DFT results

When BaPt2Cd4 intermetallic (P4_2/mnm, #136) (structure optimized with r2SCAN) is calculated with r2SCAN + Boltzmann transport with a constant mean free path (remark: this method missed its lab check; the bands' parts of the mean Hall coefficient nearly cancel, so unequal scattering could change even its sign), the normal Hall coefficient at 295 K (low field along a, negative for n-type conduction) is 0.919 ×10⁻¹⁰ m³/C, the 295 K low-field ordinary Hall coefficient (B along c, electrons negative, holes positive) is 0.278 ×10⁻¹⁰ m³/C and the direction-averaged ordinary low-field Hall coefficient RH at 295 K (negative for electrons) is 0.706 ×10⁻¹⁰ m³/C.